First-principles data

At the r2SCAN level, Zr<sub>6</sub>CoRh<sub>5</sub> (space group Immm) shows a Fermi-level DOS projected onto Zr 4d orbitals (per eV per Zr atom) of 0.80, a Fermi-level DOS projected onto Co 3d orbitals (per eV per Co atom) of 0.29 and a Fermi-level DOS projected onto Rh 4d orbitals (per eV per Rh atom) of 0.63. At the r2SCAN level, Ca3Ga3NbSi2O14 (space group P321) shows a Ca-site V<sub>zz</sub> of -1.87 ×10²¹ V/m², an asymmetry parameter of the electric field gradient at Ca of 0.57, an absolute value of the nuclear quadrupole coupling constant of calcium of 1.85 MHz, a highest Ca NQR frequency of 0.382 MHz, a Ga-site V<sub>zz</sub> of -4.91 ×10²¹ V/m² and an asymmetry parameter of the electric field gradient at Ga of 0.10. At the r2SCAN level, BaMgPd2Zn2 (space group P-3m1) shows an unscreened Drude plasma frequency ħω_p of 4.95 eV, a minimum unscreened plasma energy over polarizations of 3.34 eV, an energy of the lowest-lying plasmon of 6.48 eV, a localised surface plasmon Q factor (−ε<sub>1</sub>/ε<sub>2</sub>) for 633 nm light of 0.85, a fraction of incident sunlight absorbed by an opaque specimen of 32 % and a VLT (10 nm film) of 39 %. At the r2SCAN level, Rh<sub>5</sub>Pt<sub>3</sub> (space group Cmmm) shows an avg. Bader charge (Rh) of 0.14 e and an avg. Bader charge (Pt) of -0.23 e.